Simulation summary

r²SCAN predicts that HfZr2C3 (P-3m1) has a phonon-limited resistivity at 300 K along the most conductive direction (r2SCAN) of 16.13 micro-ohm cm, a resistivity anisotropy ρ_max/ρ_min (r2SCAN) of 1.01, a Ziman resistivity ρe-ph at T = 77 K (r²SCAN) of 0.93 micro-ohm cm, a temperature coefficient of the phonon-limited resistivity at 300 K in r2SCAN of 0.507 % per K, a Drude momentum relaxation time at T = 300 K calculated with r²SCAN of 26.6 fs and a ħω_p (r²SCAN) of 3.37 eV.
r²SCAN predicts that B2 PdBe (Pm-3m) has a phonon-limited resistivity at 300 K along the most conductive direction (r2SCAN) of 10.09 micro-ohm cm.
r²SCAN predicts that Sr2Ag3In (Cm) has a phonon-limited resistivity at 300 K along the most conductive direction (r2SCAN) of 28.93 micro-ohm cm.
r²SCAN predicts that Ti4CN3 (R-3m) has a phonon-limited resistivity at 300 K along the most conductive direction (r2SCAN) of 17.25 micro-ohm cm, a resistivity anisotropy ρ_max/ρ_min (r2SCAN) of 1.21, a Ziman resistivity ρe-ph at T = 77 K (r²SCAN) of 1.18 micro-ohm cm, a temperature coefficient of the phonon-limited resistivity at 300 K in r2SCAN of 0.454 % per K, a Drude momentum relaxation time at T = 300 K calculated with r²SCAN of 6.7 fs and a ħω_p (r²SCAN) of 6.33 eV.
r²SCAN gives Hf3ZrN2 (Pm) a phonon-limited resistivity at 300 K along the most conductive direction (r2SCAN) of 18.93 micro-ohm cm, a resistivity anisotropy ρ_max/ρ_min (r2SCAN) of 2.61, a Ziman resistivity ρe-ph at T = 77 K (r²SCAN) of 3.95 micro-ohm cm, a temperature coefficient of the phonon-limited resistivity at 300 K in r2SCAN of 0.406 % per K, a Drude relaxation time at 300 K of 10.47 fs and a ħω_p (r²SCAN) of 3.88 eV.
r²SCAN gives Sc3S4 (Cmmm) a phonon-limited resistivity at 300 K along the most conductive direction (r2SCAN) of 22.59 micro-ohm cm.
r²SCAN predicts that LuPtSn (P-62m) has a phonon-limited resistivity at 300 K along the most conductive direction (r2SCAN) of 18.65 micro-ohm cm.
r²SCAN gives W2Si (I4/mcm) a phonon-limited resistivity at 300 K along the most conductive direction (r2SCAN) of 15.55 micro-ohm cm, a resistivity anisotropy ρ_max/ρ_min (r2SCAN) of 1.91, a Ziman resistivity ρe-ph at T = 77 K (r²SCAN) of 3.66 micro-ohm cm, a temperature coefficient of the phonon-limited resistivity at 300 K in r2SCAN of 0.365 % per K, a Drude momentum relaxation time at T = 300 K calculated with r²SCAN of 6.8 fs and a ħω_p (r²SCAN) of 5.62 eV.
r²SCAN predicts that Mg3Ag3Ga8 (Immm) has a phonon-limited resistivity at 300 K along the most conductive direction (r2SCAN) of 13.89 micro-ohm cm.
r²SCAN gives Y2ZnS (Cmcm) a phonon-limited resistivity at 300 K along the most conductive direction (r2SCAN) of 48.34 micro-ohm cm, a resistivity anisotropy ρ_max/ρ_min (r2SCAN) of 1.89, a Ziman resistivity ρe-ph at T = 77 K (r²SCAN) of 11.69 micro-ohm cm, a temperature coefficient of the phonon-limited resistivity at 300 K in r2SCAN of 0.351 % per K, a Drude momentum relaxation time at T = 300 K calculated with r²SCAN of 7.3 fs and a ħω_p (r²SCAN) of 3.28 eV.
r²SCAN predicts that Heusler ScCu2Ga (Fm-3m) has a phonon-limited resistivity at 300 K along the most conductive direction (r2SCAN) of 17.49 micro-ohm cm and a ρph(300 K) × density of 121.8 μΩ cm g/cm³.
r²SCAN gives Sr2Rh6P5 (I4/mmm) a phonon-limited resistivity at 300 K along the most conductive direction (r2SCAN) of 26.88 micro-ohm cm.